## Cu2CdSnTe2S2 (space group C2), (100) surface
r2SCAN+rVV10 results
IP: 4.9 eV

## alpha-lithium aluminum oxide(10-14)
r2SCAN+rVV10 results
IP: 6.2 eV

## tetragonal Ca4MgO5(130) (space group I4)
r2SCAN results
IP: 4.3 eV

## Nowotny–Juza lithium zinc phosphide(110)
r2SCAN+rVV10 results
IP: 4.2 eV

## LaMg2ZnP3 (space group P63/mmc), (10-10) surface
r2SCAN results
IP: 4.5 eV

## rhombohedral GaCrTe3(0001) (space group R-3)
r2SCAN+rVV10 results
IP: 5.2 eV

## Ag2MgSiS4 (space group Pc), (010) surface
r2SCAN results
IP: 6.1 eV

## tetragonal La2MoO6(103) (space group I-42m)
r2SCAN results
IP: 6.8 eV

## tetragonal AgGa2AsSe2(001) (space group I-4m2)
r2SCAN+rVV10 results
IP: 5.0 eV

## tetragonal Cd3BeS4(102) (space group I-42m)
r2SCAN results
IP: 6.4 eV

## orthorhombic CdZn2Se3(010) (space group Cmc2_1)
r2SCAN+rVV10 results
IP: 5.9 eV

## orthorhombic NaGe3P3(010) (space group Pmc2_1)
r2SCAN results
IP: 4.8 eV

## orthorhombic PbGa2Te4(011) (space group Cccm)
r2SCAN+rVV10 results
IP: 5.8 eV

## orthorhombic Zn3TeSe2(100) (space group Imm2)
r2SCAN+rVV10 results
IP: 5.8 eV

## CO2 (space group R-3c), (10-14) surface
r2SCAN+rVV10 results
IP: 9.2 eV

## Cd5Te4S (space group R3m), (11-20) surface
r2SCAN+rVV10 results
IP: 5.6 eV